DFT results

Compound  Space group  System  Functional  Remark  Result  measured
PdCd  P4/mmm, no. 123  (110) surface plane, 6.4-Å-thick slab  mBEEF  -  near-Fermi-level density of states (DOS, window half-width ≈ 0.2 eV) 0.384 states/eV per atom  -
NbNi3  R-3m, no. 166  (0001) surface plane, 6.4-Å-thick slab  hybrid DFT (HSE06)  -  electron work function 4.88 eV  -
ZrTi2PdNi3P4  Pm, no. 6  -  DFT (PBEsol)  -  atomic volume 13.9 Å³/atom  -
cubic barium zirconium oxide  -  -  HSE06+BSE  -  real part of the complex refractive index at 589 nm with excitonic effects 2.225  -
CrCo5Al4  P4/mmm  (110) surface, 4.0 Å film  PBEsol+DMFT  -  largest long-lived d-shell local moment in the paramagnetic state 1.101 μ_B; instantaneous d-shell moment (maximum over sites) 2.351 μ_B; quasiparticle mass enhancement 2.165  -
WReSe4  Pmmn, no. 59  nanosheet, 2-layer-thick film  rVV10  -  energy of cleavage 0.50 J m⁻²  -
Sc2Ti2Ge2N  I4/mmm, no. 139  (100) surface plane, 6.0-Å-thick slab  DFT (PBEsol)  -  near-Fermi-level density of states (DOS, window half-width ≈ 0.2 eV) 1.020 states/eV per atom  -
In5As4Sb  I-4  -  MACE-MPA-0 (machine-learned potential)  -  formation energy per atom -0.21 eV per atom  -
Eu2O2S  P-3m1, no. 164  (10-11) surface plane, 8.9-Å-thick slab  DFT (r2SCAN)  -  surface energy γ 1.39 J m⁻²  -
NiSn4  P4/nbm, no. 125  (100) surface plane, 9.4-Å-thick slab  hybrid DFT (HSE06)  -  near-Fermi-level density of states (DOS, window half-width ≈ 0.2 eV) 0.323 states/eV per atom  -
La5Rh2Ge  Fmmm, no. 69  La(Rh)^×, 32 atoms per supercell, pure elements as reference  hybrid DFT (HSE06)  doubtful: it includes the strain energy of another functional's geometry  formation enthalpy 3.32 eV  -
Pt4AgCu5  P4/mmm  (101) surface, 5.4 Å film  DFT (LDA)  doubtful: it includes the strain energy of another functional's geometry  surface energy γ 2.50 J m⁻²  -
LaBrI2  -  Se(Br) in a sheet, 1-in-8 replacement  DFT (PBEsol)  -  electron affinity (EA) 5.65 eV  -
Y2SiSe  R-3m  (11-20) surface, 8.1 Å film  DFT (LDA)  doubtful: it includes the strain energy of another functional's geometry  surface energy γ 1.45 J m⁻²  -
antifluorite Mg2Ge  Fm-3m  -  optB88-vdW  -  calculated widest band gap in the vicinity of the Fermi level 0.248 eV; calculated electronic gap between occupied and empty levels 0.248 eV  band gap 0.54 eV (antifluorite, 298 K, indirect)
MgYAuCu  -  slab model of the (110) surface, thickness: approx. 7 Å  HISS+SOC  -  electron work function 3.28 eV  -